* K2NiF4-type Ca₂O₄Si in I4/mmm, Pd at the Ca position (Pd_Ca), 25% Pd-doped: HSE06 calculated widest gap near the Fermi level 3.248 eV, calculated gap between filled and empty levels 3.248 eV
* N₅Ti₂W₃ in P6̄m2: SCAN+rVV10 density of states within about 0.4 eV of the Fermi level 0.280 states/eV per atom
* NaO₉Sr₂Ta₃ in P3̄m1, neutral Ta monovacancy (V_Ta) (site 2 of 2), 30-atom cell, μi = μi(pure element): BEEF-vdW (remark: doubtful: it includes the strain energy of another functional's geometry) formation energy 4.6 eV
* Cd₆MgSe₃Te₄ in R3m, neutral Te monovacancy (V_Te) (site 1 of 4), supercell size: 42 atoms: HSE06 mean outward shift of the defect site's first shell of neighbours -0.384 Å, largest shift of a host atom 0.835 Å
* BTiZr in Cm: r2SCAN density of states within about 0.4 eV of the Fermi level 0.755 states/eV per atom, shear modulus (Hill average) 79.28 GPa, Young's modulus (Hill average) 199.3 GPa, energy of mixing from Zr2B and Ti2B in the C2/m structure 56.48 meV/atom, Poisson's ratio (Hill average) 0.257, longitudinal speed of sound in a polycrystal 6.637 km/s
* PtS₂Se₂Te in P1: rVV10 density of states within about 0.4 eV of the Fermi level 0.313 states/eV per atom, shear modulus (Hill average) 15.91 GPa, Young's modulus (Hill average) 41.42 GPa, energy of mixing from PtTeSe4 and PtTeS4 in the C2/m structure 2.160 meV/atom, Poisson's ratio (Hill average) 0.301
* Cl₆RbTl₂Y in R3: HSE06 calculated widest gap near the Fermi level 5.431 eV, calculated gap between filled and empty levels 5.431 eV
* HgZnSTe in P63mc, As substituting for Te, 1 in 8: PBEsol substitution energy 1.1 eV
* PSYZn in R3̄m, sheet, 1L: r2SCAN+D3(BJ)-ATM ionization potential 6.5 eV
* GaPdY₂ in P4/mmm, Al at the Ga position (Al_Ga), site fraction 1/8: r2SCAN lattice constant a 3.529 Å, lattice constant c 7.131 Å, mean distance from the doped site to its 8 nearest neighbours 3.129 Å, change in volume per atom 0.216 %
* LiNb₃O₈ in P2₁/c: PBEsol mean electronic relative permittivity 5.683, long-wavelength refractive index (mean over directions) 2.384
* MoO₂, (111) film, with a thickness of about 8 Å: HSEsol electron affinity 3.8 eV